HISS predicts that a (11-20)-oriented surface of Ir2BiO6 (P-31m) (5.3 Å slab) (remark: not the ground state; doubtful) has an E_vac − E_CBM of 5.89 eV. DFT-HSE06 gives the (100) surface of Sr2CuOsO6 (I4/m) (5.3 Å film) an E_vac − E_CBM of 3.83 eV. DFT (LDA) predicts that a (010)-oriented surface of AgHgSI (P212121) (3.8 Å slab) has an E_vac − E_CBM of 3.96 eV. r²SCAN+D3(BJ)-ATM gives a 2D sheet of Hf3PtSe8 (C2/m) (layer count 1) an E_vac − E_CBM of 4.80 eV. TASK predicts that a (11-20)-oriented surface of MgPb3SnS5 (R3m) (8.1 Å slab) (remark: doubtful: the cells may differ in a second way, such as a distortion that only some of them made, so their differences needn't come from the stated change) has an E_vac − E_CBM of 2.12 eV. DFT-HSE06 gives a (001)-oriented surface of CaBiO2Cl (P21/m) (14.9 Å slab) an E_vac − E_CBM of 0.84 eV. HSE06+D3 gives a sheet of InGa2Te3 (C2/m) (1 layer) an E_vac − E_CBM of 3.38 eV. DFT-r2SCAN predicts that a (100)-oriented surface of InGa3AlP5 (Imm2) (7.8 Å slab) has an E_vac − E_CBM of 4.10 eV. DFT-r2SCAN gives the (110) surface of vacancy-ordered double perovskite Rb2PdBr6 (Fm-3m) (14.6 Å film) an E_vac − E_CBM of 5.93 eV. BLYP predicts that a (11-20)-oriented surface of Na4AgCl5 (R-3m) (4.0 Å slab) has an E_vac − E_CBM of 2.01 eV. DFT-HSE06 gives the (11-20) surface of HgGeS (P3m1) (7.1 Å film) an E_vac − E_CBM of 4.03 eV. DFT-r2SCAN predicts that a (100)-oriented surface of CsBeF3 (P212121) (4.8 Å slab) has an E_vac − E_CBM of 0.31 eV. rVV10+U predicts that a (10-10)-oriented surface of α-UO3 (P-3m1) (16.3 Å slab) has an E_vac − E_CBM of 5.81 eV. r²SCAN+rVV10 predicts that a sheet of Sn2Ge2S3Se5 (Pm) (2 layers) (remark: doubtful) has an E_vac − E_CBM of 5.81 eV. DFT (LDA) gives the (100) surface of CdHg2ZnS4 (I-42m) (5.7 Å film) an E_vac − E_CBM of 4.96 eV. DFT-PBEsol predicts that a (100)-oriented surface of LaCuO3 (P21/c) (12.8 Å slab) has an E_vac − E_CBM of 3.33 eV.